First-principles data

formula	symmetry	method	result
ScMg15 intermetallic	P-6m2	r²SCAN	interband ε2 (0.5 eV) 213; interband ε2 (0.75 eV) 125; interband ε2 (1 eV) 64; interband ε2 (1.25 eV) 38; interband ε2 (1.5 eV) 22; interband ε2 (2 eV) 14
B1 Ni8 Si2	C2/m	r²SCAN	nearest neighbours (Ni–B) 1.99 Å; nearest neighbours (Ni–Si) 2.24 Å
FrRa2Zn2F9	R3m	r²SCAN	electron density of states mass 0.42 m_e; effective density of conduction states at 300 K 6.8e+18 per cm³; distance to the next conduction band 2.29 eV; hole mass 10 m_e; hole density of states mass 27 m_e; effective density of valence states at 300 K 3.5e+21 per cm³
Ca3Y2NpN6	C2/m	r²SCAN	volume 15 Å³ per atom
CsPdPaSe3	P21/m	r²SCAN+rVV10	band centre from the Fermi level (filled shells, Pa 5f) -2.14 eV; electrons per atom (filled shells, Se 4p) 4.5; band centre from the Fermi level (filled shells, Se 4p) -3.54 eV
Hf8Co2Pt intermetallic	C2/m	r²SCAN	interband ε2 (0.5 eV) 56; interband ε2 (0.75 eV) 47; interband ε2 (1 eV) 39; interband ε2 (1.25 eV) 34; interband ε2 (1.5 eV) 32; interband ε2 (2 eV) 22
Cr3 Mg1 O24 S6	R3	r²SCAN+U	energy above hull 16 meV/atom; density 2.95 g/cm³
Mn2AsP	Pmmn	r²SCAN	plasma frequency 2.74 eV; rms Fermi velocity 3.10 ×10⁵ m/s; resistivity times mean free path 22.9 ×10⁻¹⁶ Ω m²; lowest plasma frequency 2.18 eV; highest plasma frequency 3.09 eV; resistivity times mean free path along best axis 17.9 ×10⁻¹⁶ Ω m²
La2RhIr3Sn4	P-4m2	r²SCAN	shear modulus 35.9 GPa; Young's modulus 98.9 GPa; Poisson ratio 0.38; density 10.8 g/cm³; hydrostatic bulk modulus 132 GPa; universal anisotropy index 0.04
silver cadmium hafnium fluoride (AgCd3Hf3F20)	P6_3/m	r²SCAN	nearest neighbours (Hf–F) 1.99 Å; nearest neighbours (Ag–F) 2.09 Å; nearest neighbours (Cd–F) 2.20 Å
Tl2CaO2	R-3m	r²SCAN+rVV10	distance to the next valence band 0.88 eV
CaLa2ScSe4	P2/m	r²SCAN+rVV10	interband ε2 (3 eV) 1.1; interband ε2 (5 eV) 7.7
LiUBrF4	C2/m	r²SCAN+U	electrons per atom (filled shells, U 6d) 1.3; band centre from the valence band top (filled shells, U 6d) -4.86 eV; electrons per atom (filled shells, U 5f) 2.6; band centre from the valence band top (filled shells, U 5f) -0.97 eV; electrons per atom (filled shells, Br 4p) 5.3; band centre from the valence band top (filled shells, Br 4p) -1.76 eV
barium gold tin germanide (Ba2Au3Sn4Ge)	P-4m2	r²SCAN	mean Bader charge (Ba) 1.31 e; mean Bader charge (Au) -1.04 e; mean Bader charge (Sn) 0.24 e; mean Bader charge (Ge) -0.44 e
Ce1 F2 I2 O6	Pna2_1	r²SCAN shifted to the HSE06 gap	onset of direct absorption at 1 per μm 2.90 eV; theoretical onset above band gap 0.07 eV; onset of direct absorption at 10 per μm 3.05 eV; direct absorption at 589 nm 0.00 per μm; efficiency of an ideal solar cell 0.5 μm thick by direct absorption 5.8 %
NiCu3	R-3m	r²SCAN	colour CIELAB (L*) 85; colour CIELAB (a*) 0.00; colour CIELAB (b*) 5; colour CIELAB (C*) 5
Hf3NbZn2 intermetallic	P4/mmm	r²SCAN	states at Fermi level with spin-orbit coupling 0.92 per eV per atom; cohesive energy with spin-orbit coupling 4.70 eV/atom
Sc3HfAl8	P3m1	r²SCAN	theoretical band gap with spin-orbit coupling 0.00 eV
Ge1 Hg1 Se1	P3m1	r²SCAN+rVV10	field gradient Vzz (Ge) -7.15 ×10²¹ V/m²; field gradient's asymmetry (Ge) 0.00; quadrupole coupling size (Ge) 33.9 MHz; highest NQR line (Ge) 5.65 MHz; field gradient Vzz (Se) -3.49 ×10²¹ V/m²; field gradient's asymmetry (Se) 0.00
lithium copper hafnium telluride (Li2Cu2HfTe4)	C2/m	r²SCAN+rVV10	nearest neighbours (Cu–Te) 2.61 Å; nearest neighbours (Li–Cu) 2.73 Å; nearest neighbours (Hf–Te) 2.89 Å
Nb1 O6 Sb1 Ti1	P-1	r²SCAN shifted to the HSE06 gap	refractive index at long wavelengths 2.34; electronic permittivity 5.50; refractive index at 589 nm 2.45; birefringence at long wavelengths 0.095; birefringence at 589 nm 0.124; Abbe number 17
Mg6PdPt intermetallic	R-3m	r²SCAN	unscreened plasma energy of free electrons 7.04 eV; least unscreened plasma energy over polarisations 6.84 eV; lowest plasmon 12.35 eV; plasmonic quality −ε1/ε2 at 633 nm 0.27; sunlight absorbed by an opaque piece 27 %; daylight through a 10 nm film 30 %
Bi2 Cu1 O7 S1	C2/c	r²SCAN	elastic constant (C11) 89.8 GPa; elastic constant (C12) 41.1 GPa; elastic constant (C13) 53.1 GPa; elastic constant (C22) 152 GPa; elastic constant (C23) 28.0 GPa; elastic constant (C33) 72.6 GPa
RbV2IO8	C2/m	r²SCAN	nearest neighbours (V–O) 1.61 Å; nearest neighbours (I–O) 2.05 Å; nearest neighbours (Rb–O) 2.98 Å
C6H16Cu2F4N2O6P2	P2_1/c	r²SCAN+rVV10	electrons per atom (filled shells, F 2p) 5.6; band centre from the valence band top (filled shells, F 2p) -4.42 eV
As1 Cr2 Te6	P-31m	r²SCAN+rVV10	shear modulus 21.6 GPa; Young's modulus 56.5 GPa; Poisson ratio 0.31; density 6.61 g/cm³; hydrostatic bulk modulus 48.8 GPa; universal anisotropy index 1.5
Al2 B2 Co5 Si1	P4/mbm	r²SCAN	site moments (B) -0.03 μB
mercury ruthenium fluoride (Hg3RuF6)	P-31m	r²SCAN	field gradient Vzz (F) 13.5 ×10²¹ V/m²; field gradient's asymmetry (F) 0.08
FeCoP	P4/nmm	r²SCAN	colour CIELAB (L*) 81; colour CIELAB (a*) -2; colour CIELAB (b*) 0.00; colour CIELAB (C*) 2
CaY2Cu2	P4/mbm	r²SCAN	interband ε2 (3 eV) 5.3; interband ε2 (5 eV) 5.6
ScMg2Ge	P4/mmm	r²SCAN	nearest neighbours (Mg–Mg) 2.95 Å; nearest neighbours (Sc–Ge) 2.95 Å
HfPdCuSi2	I-4m2	r²SCAN	resistivity times mean free path along worst axis 17.0 ×10⁻¹⁶ Ω m²